Calculated properties

Calculations on F2NbTe in P4/mmm with WC (remark: without LO-TO splitting) yield a highest zone-center phonon frequency of 560 cm⁻¹.